First-principles data

formula; space group; system; theory; remark; result
orthorhombic W2NiB2; No. 71; (010)-oriented surface, 4.5-Å-thick slab; DFT-PBEsol; doubtful; E_vac − EF 5.05 eV
trigonal Pt7Ag2; No. 162; -; EAM (force field); -; "Voigt–Reuss–Hill shear modulus 61.97 GPa; isotropic Young's modulus in the Voigt–Reuss–Hill (VRH) scheme 171.7 GPa; C11 356.1 GPa; C12 216.6 GPa; C13 195.2 GPa; C33 327.9 GPa"
CdHg4SSe4; Imm2; (010) surface, 4.3 Å film; DFT-PBEsol; -; E_surf 0.19 J/m2
monoclinic BaSn2O3; No. 15; (110)-oriented surface, 10.0-Å-thick slab; MACE-MPA-0 (machine-learned potential); -; E_surf 0.30 J/m2
MgHfAs2; R-3m; (11-20) surface, 11.4 Å film; HISS+SOC; doubtful: this k-mesh is coarse for a metal; electron affinity χ 4.24 eV
Li2MnTeO6; C2; neutral Li vacancy (6-fold site), 30-atom cell; DFT (r2SCAN); -; "total spin moment per cell 8 μ_B; maximum site-projected spin moment 2.559 μ_B"
monoclinic Hf2Zr2Ta3NbSn4; No. 5; -; DFT (r2SCAN); -; V/N 21.0 A^3/atom
KH2NiPO5; Pmn21; (100) surface, 5.5 Å film; DFT (r2SCAN); -; electron affinity χ 3.21 eV